{"formula": "In2SeS", "case": "sheet", "xc": "r2SCAN", "average in-plane Young's modulus of the sheet [N/m]": 56.01}
{"formula": "PtS2", "case": "nanosheet", "xc": "SevenNet-l3i5 (machine-learned potential)", "average in-plane Young's modulus of the sheet [N/m]": 57.60}
{"formula": "PtO2", "case": "sheet", "xc": "PBE", "average in-plane Young's modulus of the sheet [N/m]": 132.1}
{"formula": "NbReS4", "case": "nanosheet", "xc": "PBE", "average in-plane Young's modulus of the sheet [N/m]": 118.5}
{"formula": "Pb2SSe", "case": "sheet", "xc": "PBE", "average in-plane Young's modulus of the sheet [N/m]": 33.66}
{"formula": "CdCl2", "case": "sheet", "xc": "PBE+D3(BJ)", "average in-plane Young's modulus of the sheet [N/m]": 26.49}
{"formula": "MoS2", "case": "sheet", "xc": "PBEsol", "average in-plane Young's modulus of the sheet [N/m]": 133.3}
{"formula": "HfSSe", "case": "nanosheet", "xc": "MACE-MPA-0 (machine-learned potential)", "average in-plane Young's modulus of the sheet [N/m]": 68.39}
{"formula": "BAs", "case": "sheet", "xc": "PBE", "average in-plane Young's modulus of the sheet [N/m]": 116.0}
{"formula": "Sc4SeS5", "case": "sheet", "xc": "PBE", "average in-plane Young's modulus of the sheet [N/m]": 37.11}
{"formula": "MoTe2", "case": "nanosheet", "xc": "PBEsol", "average in-plane Young's modulus of the sheet [N/m]": 87.69}
{"formula": "SnSe", "case": "sheet", "xc": "PET-MAD-S 1.6 (machine-learned potential)", "remark": "doubtful: the cell's symmetry or starting geometry may have kept it from a lower structure", "average in-plane Young's modulus of the sheet [N/m]": 44.71}
{"formula": "Br2Pb", "case": "nanosheet", "xc": "r2SCAN", "average in-plane Young's modulus of the sheet [N/m]": 14.89}
{"formula": "SSeW", "case": "nanosheet", "xc": "PET-OMAD-S (machine-learned potential)", "average in-plane Young's modulus of the sheet [N/m]": 127.0}
{"formula": "HfSeTe", "case": "nanosheet", "xc": "PET-OMat-S (machine-learned potential)", "average in-plane Young's modulus of the sheet [N/m]": 44.03}
{"formula": "InS", "case": "nanosheet", "xc": "MACE-MPA-0 (machine-learned potential)", "average in-plane Young's modulus of the sheet [N/m]": 58.99}